r2SCAN+rVV10 predicts that BaTiSi3O9 (space group P-6c2) has a density of 3.69 g cm⁻³, a ΔE vs. competing phases of -19 meV atom⁻¹ and an E_coh per atom of 6.62 eV per atom. Measurements on BaTiSi3O9 (P-6c2) find a density of 3.6 g/cm³ (benitoite).
AMSET (on r2SCAN's bands) gives ZnMg2Te3 (space group Cc, No. 9) a photodiode electron mobility μ_n of 273.7 cm² V⁻¹ s⁻¹ and a hole mobility in the photodiode of 34.3 cm² V⁻¹ s⁻¹.
Meep, on PBEsol gives InLa2 (space group P63/mmc, No. 194) (gap: HSE06, wavelength: 193, period: 100, width: 30, height: 150) a wire-grid polarisation extinction ratio for 193 nm light of 10.4 dB and a wire grid polarizer transmission (193 nm) of 26 %.
Boltzmann equation in r2SCAN+rVV10 gives SnHgAs2 (space group I-42d, No. 122) (remark: without scattering by electrons) an average lattice thermal conductivity at room temperature for a grain size of 20 nm (r2SCAN+rVV10) of 0.550 W/(m·K).
r2SCAN+U gives Ni5Li3O10 (space group P-1, No. 2) a magnetization M of 0.00 μB/atom.
a learned potential, quasi-harmonic to first order, on a structure that the potential relaxed and DFT didn't predicts that Cr2V3B6 (space group Cmmm, No. 65) has a coefficient of linear thermal expansion parallel to c at room temperature (machine learning force field) of 8.0 ppm/°C.
r2SCAN gives RuMgO4 (space group P2/c, No. 13) a V/N of 10.7 Å^3/atom.
r2SCAN+rVV10 predicts that wurtzite CdS (space group P63mc, No. 186) has a magnetization M of 0.00 μB/atom.
r2SCAN predicts that the (114) surface of TaAs (space group I41md) has a surface energy of 2.14 J m-2.
r2SCAN gives Ga2Si2O7 (space group C2/c, No. 15) an ε(0) of 7.5.
r2SCAN predicts that TiSi2O6 (space group C2/c, No. 15) has a density of 3.17 g cm⁻³, a ΔE vs. competing phases of 24 meV atom⁻¹ and an E_coh per atom of 6.55 eV per atom.
r2SCAN+rVV10 predicts that Ni4Sc3Ge4 (space group Immm, No. 71) has a calculated energy band gap of 0.00 eV.